crystal & space group & theory & result \\
\hline
Nb$_6$PtGa & I4/mmm & r2SCAN & mean atoms-in-molecules (AIM) basin volume for Nb 16.4 Å³; mean atoms-in-molecules (AIM) basin volume for Pt 22.6 Å³; mean atoms-in-molecules (AIM) basin volume for Ga 16.9 Å³ \\
MgZn$_2$Ga & Cmcm & r2SCAN & mean atoms-in-molecules (AIM) basin volume for Mg 6.8 Å³; mean atoms-in-molecules (AIM) basin volume for Zn 19.2 Å³; mean atoms-in-molecules (AIM) basin volume for Ga 21.8 Å³ \\
AlSiS$_3$ & P$\bar{3}$1m & r2SCAN+rVV10 & mean atoms-in-molecules (AIM) basin volume for Al 5.0 Å³; mean atoms-in-molecules (AIM) basin volume for Si 6.7 Å³; mean atoms-in-molecules (AIM) basin volume for S 28.3 Å³ \\
Ba4Pt2Zn & Cm & r2SCAN & mean atoms-in-molecules (AIM) basin volume for Ba 34.7 Å³; mean atoms-in-molecules (AIM) basin volume for Pt 38.9 Å³; mean atoms-in-molecules (AIM) basin volume for Zn 40.2 Å³ \\
Na$_2$Ca$_2$F$_7$ & P$\bar{4}$m2 & r2SCAN & mean atoms-in-molecules (AIM) basin volume for Na 8.3 Å³; mean atoms-in-molecules (AIM) basin volume for Ca 11.6 Å³; mean atoms-in-molecules (AIM) basin volume for F 15.6 Å³ \\
TiRhIrIn & I-4m2 & r2SCAN & mean atoms-in-molecules (AIM) basin volume for Ti 9.4 Å³; mean atoms-in-molecules (AIM) basin volume for Rh 17.8 Å³; mean atoms-in-molecules (AIM) basin volume for Ir 20.9 Å³; mean atoms-in-molecules (AIM) basin volume for In 14.3 Å³ \\
Ba12IrAu6 & R-3 & r2SCAN & mean atoms-in-molecules (AIM) basin volume for Ba 37.5 Å³; mean atoms-in-molecules (AIM) basin volume for Ir 45.5 Å³; mean atoms-in-molecules (AIM) basin volume for Au 53.6 Å³ \\
C$_{17}$H$_{16}$Cl$_2$FePdS$_2$ & P$\bar{1}$ & r2SCAN+rVV10 & mean atoms-in-molecules (AIM) basin volume for Fe 10.0 Å³; mean atoms-in-molecules (AIM) basin volume for Pd 19.5 Å³; mean atoms-in-molecules (AIM) basin volume for C 10.8 Å³; mean atoms-in-molecules (AIM) basin volume for H 6.1 Å³; mean atoms-in-molecules (AIM) basin volume for S 20.0 Å³; mean atoms-in-molecules (AIM) basin volume for Cl 31.2 Å³ \\
Tl5Br2F3 & C2/m & r2SCAN+rVV10 & mean atoms-in-molecules (AIM) basin volume for Tl 28.5 Å³; mean atoms-in-molecules (AIM) basin volume for Br 36.2 Å³; mean atoms-in-molecules (AIM) basin volume for F 13.8 Å³ \\
NiIrCuGa & F$\bar{4}$3m & r2SCAN & mean atoms-in-molecules (AIM) basin volume for Ni 11.2 Å³; mean atoms-in-molecules (AIM) basin volume for Ir 18.1 Å³; mean atoms-in-molecules (AIM) basin volume for Cu 10.2 Å³; mean atoms-in-molecules (AIM) basin volume for Ga 10.5 Å³ \\
ScTi$_2$InC & P4/mmm & r2SCAN & mean atoms-in-molecules (AIM) basin volume for Sc 10.8 Å³; mean atoms-in-molecules (AIM) basin volume for Ti 11.9 Å³; mean atoms-in-molecules (AIM) basin volume for In 31.3 Å³; mean atoms-in-molecules (AIM) basin volume for C 15.4 Å³ \\
RbTlIBr & P4/mmm & r2SCAN+rVV10 & mean atoms-in-molecules (AIM) basin volume for Rb 28.6 Å³; mean atoms-in-molecules (AIM) basin volume for Tl 36.2 Å³; mean atoms-in-molecules (AIM) basin volume for I 55.5 Å³; mean atoms-in-molecules (AIM) basin volume for Br 46.6 Å³ \\
Y$_2$Co$_7$B$_3$ & P6/mmm & r2SCAN & mean atoms-in-molecules (AIM) basin volume for Y 13.5 Å³; mean atoms-in-molecules (AIM) basin volume for Co 12.3 Å³; mean atoms-in-molecules (AIM) basin volume for B 8.5 Å³ \\
Ba$_3$RhSn$_3$ & C2/m & r2SCAN & mean atoms-in-molecules (AIM) basin volume for Ba 31.0 Å³; mean atoms-in-molecules (AIM) basin volume for Rh 28.0 Å³; mean atoms-in-molecules (AIM) basin volume for Sn 39.5 Å³ \\
Mg6Cu16Si7-type Hf$_6$Ni$_{16}$Ge$_7$ & - & r2SCAN & mean atoms-in-molecules (AIM) basin volume for Hf 14.2 Å³; mean atoms-in-molecules (AIM) basin volume for Ni 12.5 Å³; mean atoms-in-molecules (AIM) basin volume for Ge 13.7 Å³ \\
Y$_6$SnSe$_3$S$_2$ & C2/m & r2SCAN & mean atoms-in-molecules (AIM) basin volume for Y 16.2 Å³; mean atoms-in-molecules (AIM) basin volume for Sn 38.0 Å³; mean atoms-in-molecules (AIM) basin volume for Se 32.5 Å³; mean atoms-in-molecules (AIM) basin volume for S 28.5 Å³ \\
Cr3Ti4(PO4)6 & P-1 & r2SCAN+U & mean atoms-in-molecules (AIM) basin volume for Cr 11.6 Å³; mean atoms-in-molecules (AIM) basin volume for Ti 8.4 Å³; mean atoms-in-molecules (AIM) basin volume for P 2.8 Å³; mean atoms-in-molecules (AIM) basin volume for O 14.2 Å³ \\
Sr$_6$PdSb$_2$ & P$\bar{6}$2m & r2SCAN+rVV10 & mean atoms-in-molecules (AIM) basin volume for Sr 24.2 Å³; mean atoms-in-molecules (AIM) basin volume for Pd 59.4 Å³; mean atoms-in-molecules (AIM) basin volume for Sb 57.5 Å³ \\
La2CoInO6 & P21/c & r2SCAN+U & mean atoms-in-molecules (AIM) basin volume for La 17.6 Å³; mean atoms-in-molecules (AIM) basin volume for Co 7.3 Å³; mean atoms-in-molecules (AIM) basin volume for In 10.7 Å³; mean atoms-in-molecules (AIM) basin volume for O 12.0 Å³ \\
CeAgBr$_6$ & P$\bar{1}$ & r2SCAN+rVV10 & mean atoms-in-molecules (AIM) basin volume for Ag 18.4 Å³; mean atoms-in-molecules (AIM) basin volume for Ce 18.7 Å³; mean atoms-in-molecules (AIM) basin volume for Br 37.1 Å³ \\
TaO$_2$ & I4$_1$/a & r2SCAN & mean atoms-in-molecules (AIM) basin volume for Ta 10.3 Å³; mean atoms-in-molecules (AIM) basin volume for O 12.4 Å³ \\
RbCaYBr6 & P-31c & r2SCAN+rVV10 & mean atoms-in-molecules (AIM) basin volume for Rb 29.6 Å³; mean atoms-in-molecules (AIM) basin volume for Ca 13.7 Å³; mean atoms-in-molecules (AIM) basin volume for Y 14.8 Å³; mean atoms-in-molecules (AIM) basin volume for Br 44.2 Å³ \\
CaCo$_3$Rh$_3$As$_4$ & P$\bar{6}$m2 & r2SCAN & mean atoms-in-molecules (AIM) basin volume for Ca 12.1 Å³; mean atoms-in-molecules (AIM) basin volume for Co 11.7 Å³; mean atoms-in-molecules (AIM) basin volume for Rh 15.7 Å³; mean atoms-in-molecules (AIM) basin volume for As 16.4 Å³ \\
Zr$_5$Rh$_2$In$_4$ & Pbam & r2SCAN & mean atoms-in-molecules (AIM) basin volume for Zr 16.3 Å³; mean atoms-in-molecules (AIM) basin volume for Rh 22.8 Å³; mean atoms-in-molecules (AIM) basin volume for In 24.8 Å³ \\
post-perovskite CaIrO$_3$ & - & r2SCAN & mean atoms-in-molecules (AIM) basin volume for Ca 10.7 Å³; mean atoms-in-molecules (AIM) basin volume for Ir 12.3 Å³; mean atoms-in-molecules (AIM) basin volume for O 11.1 Å³ \\
Sc$_4$CuAg$_3$ & P4/mmm & r2SCAN & mean atoms-in-molecules (AIM) basin volume for Sc 12.0 Å³; mean atoms-in-molecules (AIM) basin volume for Cu 23.6 Å³; mean atoms-in-molecules (AIM) basin volume for Ag 27.2 Å³ \\
Ba2Au2SnAs & P-6m2 & r2SCAN & mean atoms-in-molecules (AIM) basin volume for Ba 27.9 Å³; mean atoms-in-molecules (AIM) basin volume for Au 30.8 Å³; mean atoms-in-molecules (AIM) basin volume for Sn 32.4 Å³; mean atoms-in-molecules (AIM) basin volume for As 29.4 Å³ \\
Ni$_4$Zn$_3$Sn & I4/mmm & r2SCAN & mean atoms-in-molecules (AIM) basin volume for Ni 12.4 Å³; mean atoms-in-molecules (AIM) basin volume for Zn 11.5 Å³; mean atoms-in-molecules (AIM) basin volume for Sn 16.1 Å³ \\
KLa4Te5 & Immm & r2SCAN+rVV10 & mean atoms-in-molecules (AIM) basin volume for K 19.6 Å³; mean atoms-in-molecules (AIM) basin volume for La 24.9 Å³; mean atoms-in-molecules (AIM) basin volume for Te 45.7 Å³ \\
Y$_3$ZrSb$_4$ & P2/c & r2SCAN+rVV10 & mean atoms-in-molecules (AIM) basin volume for Y 16.6 Å³; mean atoms-in-molecules (AIM) basin volume for Zr 16.8 Å³; mean atoms-in-molecules (AIM) basin volume for Sb 39.5 Å³ \\
Sc$_6$MgSb$_2$ & P$\bar{6}$2m & r2SCAN & mean atoms-in-molecules (AIM) basin volume for Sc 16.8 Å³; mean atoms-in-molecules (AIM) basin volume for Mg 32.8 Å³; mean atoms-in-molecules (AIM) basin volume for Sb 39.7 Å³ \\
Rb$_2$W$_3$O$_9$(TeO$_3$) & P31c & r2SCAN & mean atoms-in-molecules (AIM) basin volume for Rb 28.4 Å³; mean atoms-in-molecules (AIM) basin volume for W 8.9 Å³; mean atoms-in-molecules (AIM) basin volume for Te 16.6 Å³; mean atoms-in-molecules (AIM) basin volume for O 15.2 Å³ \\